We ran r2SCAN on r2SCAN+rVV10 geometries on 2H-WS2 (P63/mmc) with Cl on 1% of the S sites (3.7×10²⁰ cm⁻³) (bulk layered crystal, periodic array of neutral dopants, at the undoped r2SCAN+rVV10 lattice, site symmetry m, no spin-orbit coupling) (remark: not checked against measurements; another form is close in energy, and other methods may prefer it) and found that its Cl character of the CBM is 1.7 % and its conduction-band-edge spin splitting ΔE$_c$ (minority − majority) is -0.008 eV.

We ran r2SCAN on r2SCAN+rVV10 geometries on 2H-MoSe2 (P63/mmc) with Cl on 1% of the Se sites (3.2×10²⁰ cm⁻³) (bulk layered crystal, periodic array of neutral dopants, at the undoped r2SCAN+rVV10 lattice, site symmetry 3m, no spin-orbit coupling) (remark: not checked against measurements; another form is close in energy, and other methods may prefer it) and found that its Cl character of the CBM is 1.5 % and its conduction-band-edge spin splitting ΔE$_c$ (minority − majority) is 0.021 eV.